Within DFT-HSE06, rhombohedral beryllium titanate [R3c, no. 161] is found to have a calculated band gap E<sub>g</sub> of 4.18 eV.
Within r²SCAN+rVV10, Ca2Ge [P63/mmc] is found to have an E<sub>f</sub> of -0.68 eV atom⁻¹.